Cd3Be3SSe5 (space group P3m1, trigonal) was studied in MACE-MPA-0+D3(BJ) (machine-learned potential), where its modulus of rigidity (Hill average) equals 10.53 GPa, its aggregate Young's modulus Y (VRH) equals 29.95 GPa, its elastic stiffness c11 equals 89.03 GPa, its elastic stiffness c12 equals 45.78 GPa, its elastic stiffness c13 equals 43.04 GPa and its elastic stiffness c33 equals 148.2 GPa. La4P2S3 (space group P-6m2, hexagonal) was studied in PBE, where its volume equals 29.2 Å^3/atom. Within PET-OMAD-S (machine-learned potential), BaAlSi (space group P-6m2) (-1.5% biaxial strain in the (0001) plane, other dimensions held) is found to have a lowest q = 0 optical phonon frequency ν_opt (minus sign if imaginary) of 98.99 cm-1. Within LDA, tetragonal BTO ((001) biaxial strain, ε = +1.5%) is found to have a mean high-frequency relative permittivity of 6.075, a long-wavelength index of refraction (isotropic average) of 2.465 and a birefringence Δn (ne − no) of -0.193. In the lab, unstrained BaTiO3 (P4mm) shows an electronic permittivity of 5.8 (from n squared), a refractive index of 2.365 (at 546 nm) and a size of the birefringence of 0.097 (single crystal, at 450 nm). Na4AgTl3 (space group P-4m2) was studied in PBEsol (remark: without LO-TO splitting), where its top zone-centre optical mode equals 195 cm-1. Within r2SCAN, Ga3Al4P7 (space group R3m, rhombohedral) (R3m atomic arrangement with 14% mixed pairs) is found to have a volume of 20.4 Å^3/atom. Within PBE, cubic BaMoO3 ((110) biaxial strain, ε = +3%) (remark: without LO-TO splitting) is found to have a top zone-centre optical mode of 499 cm-1. Within MS2, Ca2ZrTiO6 (space group P4mm) (remark: doubtful) is found to have a hole conductivity effective mass (directional harmonic mean) of 1.512 mₑ. Mo3InSe3 (space group P6_3/m, hexagonal) (+3% uniaxial strain parallel to [11-20]) was studied in PBE, where its calculated bandgap equals 0.00 eV. When unstrained Mo3InSe3 (P63/m) is measured, the band gap is 0 eV (a metal, no gap). WNbSi2 (space group Immm) (on the lattice of TiNbSi2) was studied in PBEsol, where its bulk elastic modulus equals 200 GPa. TeSeO6 (space group Pmma, orthorhombic) was studied in PET-OMat-S (machine-learned potential), where its volume equals 13.8 Å^3/atom. Fe4MnNi2 (space group R-3m, rhombohedral) was studied in AM05 (remark: doubtful: it includes the strain energy of another functional's geometry), where its formation energy equals 0.16 eV per atom.